DFT results

formula, space group, case, functional, remark, energy relative to the Fmmm order [meV/atom]
orthorhombic In2Au4SbBi, "Cccm, orthorhombic", -, HSE, doubtful: it includes the strain energy of another functional's geometry, 17.61
Cu3AgO4, Cmmm, -, vdW-DF3-opt1, doubtful: it includes the strain energy of another functional's geometry, 24.59
Pt6GeSi2, Cmmm, -, SCAN, doubtful: it includes the strain energy of another functional's geometry, -4.049
orthorhombic W2Ru2Cu3Ni, "Cmmm, orthorhombic", -, HSE, doubtful: it includes the strain energy of another functional's geometry, -3.993
tetragonal K2TeI2Br2, "P4_2/mnm, tetragonal", -, HSE, -, 8.380
Nb2Ni, Fmmm, Fmm2 order, HSE, doubtful: it includes the strain energy of another functional's geometry, -0.005